DFT results

## Sc$_{2}$Hf$_{2}$Al (No. 63)
r2SCAN meta-GGA results
mean Bader effective charge Q$_{B}$ of Hf: -0.01 e
mean Bader effective charge Q$_{B}$ of Al: -1.27 e

## La3BiN (P63/mmc)
r2SCAN+rVV10 results
mean Bader effective charge Q$_{B}$ of La: 1.18 e
mean Bader effective charge Q$_{B}$ of Bi: -1.80 e
mean Bader effective charge Q$_{B}$ of N: -1.75 e

## Sr$_{3}$Ir$_{2}$Ga$_{2}$ (No. 57)
r2SCAN meta-GGA results
mean Bader effective charge Q$_{B}$ of Sr: 1.28 e
mean Bader effective charge Q$_{B}$ of Ir: -1.62 e
mean Bader effective charge Q$_{B}$ of Ga: -0.31 e

## GaTeSe$_{2}$ (No. 1)
r2SCAN+rVV10 results
mean Bader effective charge Q$_{B}$ of Ga: 1.01 e
mean Bader effective charge Q$_{B}$ of Te: 0.23 e
mean Bader effective charge Q$_{B}$ of Se: -0.62 e

## Ba2Au2Bi3 (C2/m)
r2SCAN+rVV10 results
mean Bader effective charge Q$_{B}$ of Ba: 1.25 e
mean Bader effective charge Q$_{B}$ of Au: -0.90 e
mean Bader effective charge Q$_{B}$ of Bi: -0.24 e

## ZrNiRhGa (No. 119)
r2SCAN meta-GGA results
mean Bader effective charge Q$_{B}$ of Zr: 1.59 e
mean Bader effective charge Q$_{B}$ of Ni: -0.49 e
mean Bader effective charge Q$_{B}$ of Rh: -1.10 e
mean Bader effective charge Q$_{B}$ of Ga: 0.00 e

## C$_{4}$H$_{10}$Cl$_{2}$N$_{2}$NiO$_{2}$ (No. 14)
r2SCAN+rVV10 results
mean Bader effective charge Q$_{B}$ of N: -1.37 e
mean Bader effective charge Q$_{B}$ of H: 0.32 e
mean Bader effective charge Q$_{B}$ of Ni: 1.33 e
mean Bader effective charge Q$_{B}$ of C: 0.52 e
mean Bader effective charge Q$_{B}$ of O: -1.22 e
mean Bader effective charge Q$_{B}$ of Cl: -0.70 e

## Ta$_{4}$W$_{3}$Ru (No. 47)
r2SCAN meta-GGA results
mean Bader effective charge Q$_{B}$ of Ta: 0.84 e
mean Bader effective charge Q$_{B}$ of W: -0.70 e
mean Bader effective charge Q$_{B}$ of Ru: -1.27 e